DFT results

Bi1 Br4 Hg2 Tl1 (Cm)
functional: r2SCAN+rVV10
volume per atom: 33.1 Å^3/atom

Mg3Sn2 (R-3c)
functional: DFT-r2SCAN
reflectance (λ = 450 nm): 71 %
reflectance (λ = 550 nm): 58 %
reflectance (λ = 633 nm): 53 %
reflectance (λ = 650 nm): 53 %

Ca1 Ce1 I4 (P2/m)
functional: r2SCAN+rVV10
net magnetization: 0.00 Bohr magnetons per atom

Bi1 Cl6 Cs1 V1 (P312)
functional: r2SCAN+U+rVV10
per-atom electron population of the occupied Cs(5p) states: 6.0
occupied Cs 5p band centre relative to the VBM: -8.08 eV
per-atom electron population of the occupied Bi(6s) states: 2.0
occupied Bi 6s band centre relative to the VBM: -10.47 eV
per-atom electron population of the occupied Bi(6p) states: 1.8
per-atom electron population of the occupied V(3d) states: 3.6

Al1 In3 Mg4 (P4/mmm)
functional: DFT-r2SCAN
density of states at the Fermi level: 0.37 per eV per atom

BaCe(PO$_4$)$_2$ (barium cerium(IV) phosphate) (C2/c)
functional: DFT-HSE06
calculated minimum vertical gap between the valence and conduction bands: 3.11 eV
calculated E$_g$ (with SOC): 2.98 eV
calculated min. direct gap (incl. SOC): 2.98 eV

Cr1 O8 S2 (C2/m)
functional: r2SCAN+U+rVV10
per-atom electron population of the occupied Cr(3d) states: 4.0
occupied Cr 3d band center relative to the Fermi level: -2.98 eV
per-atom electron population of the occupied S(3p) states: 1.2
occupied S 3p band center relative to the Fermi level: -6.52 eV
per-atom electron population of the occupied O(2p) states: 4.7
occupied O 2p band center relative to the Fermi level: -3.40 eV

Ge1 Pt1 Sr1 Zn2 (Imm2)
functional: DFT-r2SCAN
Re ε$_r$ at 633 nm wavelength: -6.3
imaginary part of the relative permittivity at 633 nm: 11

Pa1 Rb3 S6 Sn2 (C2/m)
functional: r2SCAN+rVV10
calculated band gap: 1.30 eV

BiNiTe (P3m1)
functional: r2SCAN+rVV10
resistivity × MFP, worst axis: 26.0 ×10⁻¹⁶ Ω m²

Ag1 Hf2 Zn1 (P4mm)
functional: DFT-r2SCAN
bare intraband plasma frequency ħω_p: 3.68 eV
minimum principal-axis bare plasma energy ħω_p,min: 3.30 eV
energy of the lowest plasmon mode: 13.85 eV
solar absorptivity of the opaque material: 42 %
T$_{lum}$ (film thickness 10 nm): 18 %
spectral extent of optical hyperbolicity: 0.00 eV

C1 Co2 Mn8 (Pmmm)
functional: DFT-r2SCAN
net magnetization: 0.00 Bohr magnetons per atom

Ce1 Cs1 Li1 S3 (P2$_1$/m)
functional: r2SCAN+rVV10
conduction-band effective mass along b: 28 m0

RbRu2O8 (R-3m)
functional: DFT-HSE06
calculated single-spin-channel band gap: 3.62 eV

Hf2 P3 Y1 (P-3m1)
functional: DFT-r2SCAN
reflectance (λ = 450 nm): 34 %
reflectance (λ = 550 nm): 29 %
reflectance (λ = 633 nm): 30 %
reflectance (λ = 650 nm): 33 %

Ag1 F9 Te2 (P-1)
functional: r2SCAN shifted to the HSE06 gap
long-wavelength index of refraction: 1.64
electronic dielectric constant: 2.69
RI at 589 nm: 1.66
optical anisotropy Δn in the long-wavelength limit: 0.059
birefringence Δn at 589 nm: 0.065
Abbe number V$_d$: 44

Ni3 S2 Se2 Ti1 (Cmm2)
functional: DFT-r2SCAN
shear modulus G: 22.6 GPa
Young's modulus of elasticity: 56.6 GPa
Poisson ratio: 0.25
crystal density: 4.72 g/cm³
bulk modulus (K): 37.7 GPa
A$_U$: 0.30

As3 Ca2 Cu4 Sn1 (P-4m2)
functional: DFT-r2SCAN
formation energy from the elements: -0.53 eV/atom

Br6 Li1 Pa1 (C2)
functional: r2SCAN+rVV10
volume per atom: 31.4 Å^3/atom

Pa1 Se6 Tl3 V2 (C2/m)
functional: r2SCAN+rVV10
net magnetization: 0.00 Bohr magnetons per atom

Bi2 Cs2 Eu1 Sr1 (P-4m2)
functional: r2SCAN+rVV10
volume per atom: 48.2 Å^3/atom

Zr5Co2Pd (I4/mcm)
functional: DFT-r2SCAN
mean Bader effective charge Q$_B$ of Zr: 1.17 e
mean Bader effective charge Q$_B$ of Co: -1.88 e
mean Bader effective charge Q$_B$ of Pd: -2.06 e

Co4 Fe1 Mn5 (P4/mmm)
functional: DFT-r2SCAN
electric field gradient V$_{zz}$ at Fe: -2.86 ×10²¹ V/m²
(V$_{xx}$ − V$_{yy}$)/V$_{zz}$ at the Fe site: 0.00

Au1 Ca1 La2 (Cmcm)
functional: DFT-r2SCAN
plasma frequency: 2.36 eV
square root of the mean-square Fermi velocity: 2.72 ×10⁵ m/s
product of resistivity and mean free path: 25.1 ×10⁻¹⁶ Ω m²
smallest intraband plasma frequency: 1.81 eV
maximum plasma frequency: 2.62 eV
best-axis ρλ: 19.9 ×10⁻¹⁶ Ω m²